Calculations on AuK5P2(11-20) (R-3m, rhombohedral) (thickness t = 8.3 Å) with PBEsol yield a surface energy γ of 0.41 J m-2.